DFT results

At the DFT-PBEsol level, the bismuth scandium indium nitride BiSc2InN4 (space group P4/mmm) shows a bulk modulus K of 169 GPa.

At the DFT-PBEsol level, the sodium titanium molybdenum oxide Na2TiMoO6 (space group R3) shows a mean atomic volume of 11.3 Å^3/atom.

According to optB88-vdW, the tungsten sulfide WS3 (space group Pm-3m) (-2.4% biaxial strain in the (111) plane) has a mean in-plane stress σ∥ (positive = tensile) of -2.685 GPa.

At the SevenNet-0 (machine-learned potential) level, the zirconium aluminum nitride Zr3AlN (space group Cmcm) (-0.5% biaxial strain in the (001) plane) shows an energy difference ΔE with respect to the unstrained lattice of 0.545 meV atom⁻¹ and a mean in-plane stress σ∥ (positive = tensile) of -0.988 GPa.

At the HSE06@PBE level, wurtzite ZnS (space group P6_3mc) (-1.2% biaxial strain in the (0001) plane) shows a computed band gap of 3.24 eV. Experimentally, unstrained ZnS (2H, P63mc) has a band gap of 3.91 eV (2 K, gap at Gamma).

At the DFT-r2SCAN level, the Fe-Pt-Au compound Fe6PtAu (space group P4/mmm) shows an average DOS within approximately ±0.2 eV of the Fermi level of 0.954 states/eV per atom, a spin polarisation of the electronic states near the Fermi level of -72.76 % and a highest spin magnetic moment among all atomic sites of 2.979 μ_B.

At the revTPSS level, Hf2Zr3CN4 (space group I4mm) (+2% uniaxial strain along [110]) shows an average DOS within approximately ±0.2 eV of the Fermi level of 0.304 states/eV per atom.

At the DFT-PBE level, the scandium indium oxide ScIn3O6 (space group R3) (-0.8% biaxial strain in the (0001) plane) shows a mean atomic volume of 12.8 Å^3/atom.

According to DFT-PBE, VPt3SSe7 (space group P3m1) has a net magnetic moment μ of 0.12 μB per atom.

According to DFT-r2SCAN, RuTaO4 (space group Cmmm) has an average DOS within approximately ±0.2 eV of the Fermi level of 0.404 states/eV per atom, a spin polarisation of the electronic states near the Fermi level of -79.56 % and a highest spin magnetic moment among all atomic sites of 0.595 μ_B.

At the DFT-PBE level, PbGe3O8 (space group Cmmm) shows an arithmetic mean of the Voigt and Reuss shear moduli of 86.34 GPa and a modulus of elasticity (Hill average) of 221.2 GPa.

According to DFT-HSE06, anatase HfO2 (space group I41/amd) has a computed band gap of 6.12 eV. Measurements on HfO2 (phase not stated) find a band gap of 5.65 eV (300 K).